Computed values

gas-phase dissociative ionization e⁻ + TiCl3(OiPr) → TiCl3 + OiPr⁺ (rearranged) + 2 e⁻ by ωB97M-V//ωB97X-D3(BJ) (remark: not checked against measurements) -> minimum energy thermochemically required for the reaction at 0 K 9.51 eV
dissociative electron attachment to gas-phase GeF₄(py) yielding F⁻ and GeF₃(py), py: pyridine by ωB97M-V//ωB97X-D3(BJ) (remark: not checked against measurements) -> minimum energy thermochemically required for the reaction at 0 K 1.99 eV
dissociative electron attachment to gas-phase AlH(NCO) yielding H⁻ and Al(NCO) by PBE0-D3(BJ)//ωB97X-D3(BJ) (remark: not checked against measurements) -> minimum energy thermochemically required for the reaction at 0 K 1.03 eV
gas-phase dissociative ionization e⁻ + BBr3(SMe2) → BBr2(SMe2)⁺ + Br + 2 e⁻ by r²SCAN-D4//ωB97X-D3(BJ) (remark: not checked against measurements) -> minimum energy thermochemically required for the reaction at 0 K 9.55 eV
gas-phase dissociative ionization e⁻ + SnCl2(py) → SnCl2⁺ + pyridine + 2 e⁻, py: pyridine by r²SCAN-D4//ωB97X-D3(BJ) (remark: not checked against measurements) -> minimum energy thermochemically required for the reaction at 0 K 10.86 eV
gas-phase dissociative electron attachment e⁻ + Ru(EtCp)Me(CO)2 → Ru(EtCp)(CO)2⁻ + CH3 by B2GP-PLYP-D3(BJ)//ωB97X-D3(BJ) (remark: not checked against measurements) -> minimum energy thermochemically required for the reaction at 0 K 0.31 eV
the gas-phase dissociative ionization e⁻ + SiFCl2 → SiFCl + Cl⁺ + 2 e⁻ by ωB97M-V//ωB97X-D3(BJ) (remark: not checked against measurements) -> minimum energy thermochemically required for the reaction at 0 K 15.59 eV
dissociative attachment of a free electron to SnFI (gas phase, products SnI⁻ and F) by PBE0-D3(BJ)//ωB97X-D3(BJ) (remark: not checked against measurements) -> minimum energy thermochemically required for the reaction at 0 K 3.30 eV